Al<sub>2</sub>In<sub>5</sub>Sb<sub>7</sub> (Imm2), neutral Sb vacancy defect (site 1 of 4), 28-atom cell by PBEsol → computed gap between filled and empty levels 0.000 eV
VSe (Cmcm), Mg substituting for V, 1 in 16 by PBEsol → net spin moment of the cell 3 μB, largest spin moment on one atom 2.154 μB
CuMg<sub>4</sub>Se<sub>5</sub> (Immm) by PBEsol → volume 19.5 Å³ per atom
HfTiTe4 (P2/m) by LDA (remark: doubtful) → density of states within about 0.4 eV of the Fermi level 0.440 states/eV per atom
AlZn<sub>3</sub>Sc<sub>2</sub> (P6<sub>3</sub>/mmc), (10-10) surface plane, 9.1 Å film by HSE06 (remark: doubtful: it includes the strain energy of another functional's geometry) → surface energy 1.36 J/m²
Sb<sub>2</sub>Se<sub>3</sub> (P2<sub>1</sub>/m), P substitutional on Se (site 3 of 3), 1 in 24 by r2SCAN-L (remark: doubtful: the cells may differ in a second way, such as a distortion that only some of them made, so their differences needn't come from the stated change) → computed widest gap near the Fermi level 0.612 eV; vs experiment: undoped Sb2Se3 (phase not stated): band gap 1.2 eV (direct, approximate)
CdCaBaAs<sub>2</sub> (Cmc2<sub>1</sub>) by r2SCAN+D3(BJ)-ATM → formation energy -1.20 eV per atom
GaCoRuMn (F-43m), (110) surface plane, 4.1 Å film by r2SCAN → magnetic moment 1.78 μB per atom